Calculated properties

| crystal | symmetry | functional | energy of formation [eV per atom] |
|---|---|---|---|
| HfSe | P-6m2 | r²SCAN+rVV10 | -1.38 |
| tetragonal ZrOS | No. 129 | r²SCAN+rVV10 | -2.84 |
| rhombohedral Hf₇Sr₂O₁₆ | No. 148 | HSE06 | -3.57 |
| hexagonal Al₃Zr₃C₅ | No. 194 | r2SCAN | -0.69 |